Compound & Space group & Method & Volume [Å³ per atom] \\
\hline
Ti2Ni3 & Cmcm, #63 & MACE-MPA-0 (machine-learned potential) & 12.9 \\
Pd8Cu & I4/mmm, #139 & HSE03 & 14.7 \\
Hf2TiMoN2 & Amm2 & r2SCAN+rVV10 & 13.6 \\
ordered Hf0.5Zr0.5TiVRu & P-4m2, #115 & r2SCAN meta-GGA & 16.5 \\